Computed values

WC run on Ti₅Ru₃ in No. 229 finished: net moment = 0.00 μB per atom
LDA run on Pu₂Pt₂Ga in No. 127 (remark: not the ground state) finished: net moment = 2.00 μB per atom
TASK run on Mn₂GeI₆ in No. 162 finished: net moment = 1.11 μB per atom
LDA run on TlUF6 in R-3 finished: net moment = 0.12 μB per atom
LDA+U run on EuNi₂In₂ in No. 12 finished: net moment = 1.42 μB per atom
r2SCAN run on Pd₄Ni in No. 166, alternating spin-up and spin-down (0001) planes finished: net moment = 0.00 μB per atom
r2SCAN run on BaCoC2O6 in R-3m, spins alternating (0001) planes finished: net moment = 0.00 μB per atom
LDA (VWN) run on GdBi₂O₄Cl in No. 123 finished: net moment = 0.88 μB per atom
LDA run on NpTe₂ in No. 129 finished: net moment = 1.32 μB per atom
PBEsol run on Fe₃Ni₅ in No. 166, under 7.5 GPa finished: net moment = 1.29 μB per atom
rVV10 run on C₁₂H₁₂Br₂Cl₂CuN₂ in No. 2, (001)-plane biaxial strain: +3% finished: net moment = 0.03 μB per atom
PBEsol run on ErLuNi₂Ga₄ in No. 38 finished: net moment = 0.34 μB per atom
r2SCAN run on MnFe₈Pt₂Pd in No. 38, shear strain of +2.25% between the [001] and [010] directions (remark: not the ground state) finished: net moment = 2.39 μB per atom
HSE12 run on VPt₂SSe₅ in No. 156 finished: net moment = 0.12 μB per atom
r2SCAN run on Co₆Ru in No. 12 finished: net moment = 1.72 μB per atom
N12 run on Ti₄Fe₂IrRh in No. 123 finished: net moment = 0.17 μB per atom
LDA run on TaNb₂Co₈Al in No. 160, FM spin arrangement (remark: doubtful) finished: net moment = 0.00 μB per atom
PBEsol+SOC run on NpOSe in No. 129, [100] axis strained uniaxially by +2.4% finished: net moment = 0.89 μB per atom
WC run on CoNi₂In₃ in No. 123 finished: net moment = 0.12 μB per atom
PBEsol run on Mn₈Co₁₀NiPd in No. 139, under 2.5 GPa finished: net moment = 1.68 μB per atom
r2SCAN run on USn in No. 221 finished: net moment = 1.82 μB per atom
PBEsol run on CuV2O6 in P-1, +2% uniaxial strain along [001] finished: net moment = 0.11 μB per atom
r2SCAN run on FePt₆Ni in No. 123 finished: net moment = 0.24 μB per atom
r2SCAN run on Pr₂Hf₂O₅S₂ in No. 139, fixed Pr₂Ti₂O₅S₂ cell finished: net moment = 0.36 μB per atom
PBEsol+SOC run on MnCo₂Tl₃ in No. 123 finished: net moment = 0.79 μB per atom
PBEsol run on Fe₅GaCd₂ in No. 123 finished: net moment = 1.41 μB per atom
vdW-DF-C09 run on RhNi4 in I4/mmm finished: net moment = 0.65 μB per atom
HSE06 run on Rh₄NiCu₅ in No. 156 finished: net moment = 0.21 μB per atom
HSE06 run on Nb₃Mn₅Co₃Zn in No. 156 finished: net moment = 0.92 μB per atom
WC run on HfCrRuAl in No. 216 (remark: doubtful: the k-mesh, or the interpolation on it, may be too coarse) finished: net moment = 0.75 μB per atom
PBEsol run on SmFe₂C₂ in No. 139, biaxially strained by +3% in the (100) plane, cell otherwise fixed finished: net moment = 1.11 μB per atom
r2SCAN run on MnFePt₄Ga₂ in No. 123 finished: net moment = 0.97 μB per atom